Calculations on CsNbV2O8 [P21/m, No. 11] with DFT-r2SCAN yield a distance to the next valence band of 0.00 eV. With r2SCAN+rVV10, we obtain for Tl3LaTb2Te6 [C2/m, No. 12] a distance to the next valence band of 0.88 eV. With r2SCAN+rVV10, we obtain for Li2BeBr4 [I-42m] a distance to the next valence band of 0.20 eV. Calculations on NdYS3 [Pnma, No. 62] with DFT-r2SCAN yield a distance to the next valence band of 0.00 eV. Calculations on Nd2W2O7(TeO3)2 [P-1, No. 2] with DFT-r2SCAN yield a distance to the next valence band of 0.08 eV. With DFT-r2SCAN, we obtain for Sr(HF2)2 [Fddd, No. 70] a distance to the next valence band of 0.00 eV. Calculations on MgCdTe2 [R3m, No. 160] with r2SCAN+rVV10 yield a distance to the next valence band of 0.00 eV. With r2SCAN+rVV10, we obtain for C40H24S2 [P-1, No. 2] a distance to the next valence band of 0.46 eV. Calculations on K3Ca2PaTe6 [C2/m, No. 12] with r2SCAN+rVV10 yield a distance to the next valence band of 0.00 eV. Calculations on Cs2Li2CdCl6 [C2/m, No. 12] with r2SCAN+rVV10 yield a distance to the next valence band of 0.06 eV. Calculations on FrK2Ag3Sb2 [R-3m] with r2SCAN+rVV10 yield a distance to the next valence band of 0.00 eV. With r2SCAN+rVV10, we obtain for KAuTe3 [C2/c] a distance to the next valence band of 0.44 eV. Calculations on C6H8CdCl2N2 [P21/m, No. 11] with r2SCAN+rVV10 yield a distance to the next valence band of 0.19 eV. With r2SCAN+rVV10, we obtain for C16H13N3S [P-1, No. 2] a distance to the next valence band of 0.01 eV. Calculations on RbNdTa2O7 [P4/mmm, No. 123] with DFT-r2SCAN yield a distance to the next valence band of 0.00 eV. Calculations on CsAcPtO3 [C2/m] with DFT-r2SCAN yield a distance to the next valence band of 0.35 eV. With DFT-r2SCAN, we obtain for CaH4C4O6 [C2221] a distance to the next valence band of 0.00 eV. Calculations on NaNb2O4(AsO4) [P21/c, No. 14] with DFT-r2SCAN yield a distance to the next valence band of 0.00 eV. Calculations on C12H6Br2Cu2FeN8 [C2/c, No. 15] with r2SCAN+rVV10 yield a distance to the next valence band of 0.04 eV. With r2SCAN+rVV10, we obtain for K3Cu3Nb2S8 [C2/c, No. 15] a distance to the next valence band of 0.00 eV. With DFT-r2SCAN, we obtain for AgHgAlF6 [P-31c] a distance to the next valence band of 0.00 eV. Calculations on C24H12B2N4O4 [P-1, No. 2] with r2SCAN+rVV10 yield a distance to the next valence band of 0.18 eV. Calculations on Ba2UOsO8 [P-1, No. 2] with DFT-r2SCAN yield a distance to the next valence band of 1.24 eV. With DFT-r2SCAN, we obtain for Cs2K4Be2O5 [C2/m, No. 12] a distance to the next valence band of 0.03 eV.